r²SCAN+rVV10 run on a free-standing (101) film of 6 cation layers cut from tetragonal (P42/nmc) Hf0.5Zr0.5O2, indexed on a 3.6 × 3.6 × 5.2 Å cell, Hf and Zr in alternate planes, bare, doped with 2 Gd for Hf and 1 O vacancy per 45 Å² cell, dopants in the outermost cation layer (remark: not checked against measurements; the doped film is only metastable; the k-mesh can miss a band edge; 4f levels left out) finished: vacuum level on the side nearer the dopants minus the valence band edge energy = 6.92 eV, ionisation energy of the far face = 7.08 eV, EA (surface nearest the dopants) = 2.61 eV, EEA at the face opposite the dopant side = 2.77 eV, computed bandgap energy (counting any surface states) = 4.31 eV
ωB97M-V//ωB97X-D3(BJ) run on bond cleavage in isolated Hf(SiH3)4⁻ giving Hf(SiH3)3 + SiH3⁻ (remark: not checked against measurements) finished: D(0 K) = 3.46 eV
LC-ωPBE-D3(BJ)/SMD//B3LYP-D4 run on H3PO4-assisted SiF3-NH2 + H2O reaction (aqueous Si–N cleavage, silicon nitride cluster model), 3 additional explicit water molecules, 1 M etchant, associative mechanism (remark: this method missed its lab check) finished: reactant-complex free energy at 25 °C, referenced to the free reactants = 35.3 kJ/mol, ΔG(INT1, adduct) at 25 °C relative to separated reactants = 24.8 kJ/mol, relative free energy at 25 °C of the adduct formed as the second intermediate, with the sum of the isolated reactants set to zero = -40.4 kJ/mol, G(TS3, Si-N breaking) − ΣG(isolated reactants) at 25 °C = 13.3 kJ/mol, Gibbs energy ΔG of the post-reactive complex relative to the reactants at infinite separation (25 °C) = -65.4 kJ/mol
rev-vdW-DF2 run on the reaction NbCl2* → NbCl* + Cl* on Si-terminated NbSi2(10-12) (remark: the saddle has no imaginary mode on a rigid slab) finished: niobium-chlorine distance in the activated complex (bond being broken) = 3.38 Å, Bader charge on the adsorbate in the transition state (net) = -0.19 e, ΔZPE‡ (forward) = -0.02 eV
LAK run on TaCr2 (Fd-3m, no. 227), r2SCAN-optimized geometry finished: resistivity–mean free path product, constant-λ approximation = 10.6 ×10⁻¹⁶ Ω m²
r2SCAN meta-GGA run on amorphous 2:3:1 indium-gallium-zinc oxide, O atom (bonded to 2 In, 1 Ga and 1 Zn at 1.83 to 2.46 Å), sample 1, generated by quenching, no defect introduced (remark: such values missed their lab check; a learned potential made the glass; the sign means little, as η is near 1) finished: ¹⁷O quadrupolar coupling constant C_Q = 3.25 MHz, asymmetry parameter of the nuclear quadrupole interaction = 0.95
rev-vdW-DF2 run on atomic phosphorus overlayer on the iridium (111) surface, supercell area of 1.03 nm² finished: Φ(θ = 1.0 nm⁻²) = 5.65 eV, average net Bader charge on each adsorbate at 1.0 nm^-2 = 0.22 e, Φ(θ = 3.9 nm⁻²) = 5.41 eV, average net Bader charge on each adsorbate at 3.9 nm^-2 = 0.21 e, Φ(θ = 5.8 nm⁻²) = 5.32 eV, average net Bader charge on each adsorbate at 5.8 nm^-2 = 0.22 e
RPBE run on face-centered cubic Pt, interstitial O (O_i) diffusion, path: the lowest for long-range travel finished: barrier height for migration = 1.45 eV
harmonic transition-state theory on r²SCAN+rVV10//rev-vdW-DF2 run on COOH(ads) → CO2(ads) + H(ads) on NiSi(111) with mixed Ni/Si termination (remark: the same calculation in rev-vdW-DF2 missed its lab check on barriers) finished: log10(k1/s⁻¹), forward step, T = 200 °C = 6.4, log10(k1/s⁻¹), forward step, T = 300 °C = 7.6, log10(k1/s⁻¹), forward step, T = 400 °C = 8.4, lg(k_rev/s⁻¹) at 300 °C, site-normalised, unit coverages = 1.1
RPBE on rescaled rev-vdW-DF2 geometries run on Cl in place of one Ta atom 4.2 Å below the Si-terminated TaSi2(10-12) surface, Cl relaxes off the site (remark: the same calculation in rev-vdW-DF2 missed its lab check on pure metals) finished: substitution energy of Cl for Ta (Cl referenced to gas-phase HCl minus ½ H2, Ta to solid Ta) = 6.03 eV
rev-vdW-DF2 run on dissociation of adsorbed CH3C(CH2)OH into CH3C(CH)OH* and H* on Al-terminated RuAl(100) (remark: this method missed its lab check) finished: forward activation barrier from the adsorbed reactant = 1.57 eV, ETS relative to the gas-phase reactant = 0.22 eV
r²SCAN on r²SCAN+rVV10 geometries run on amorphous SiOCN with 11% H (modelled as Si40O40N18C10H14), reaction Si-C + H2 → Si-H + H-C of one molecule with one Si-C bond, at one 1.93 Å bond picked as typical, with the attacked Si bonded to 1 O, 1 N and 2 C, and the leaving C to 4 Si at angles of 102°, 107° and 113° to the bond (remark: not checked against measurements; the glass is a bond-switching model) finished: pre-reactive complex energy relative to the separated reactants (free molecule and empty glass) = 1.90 eV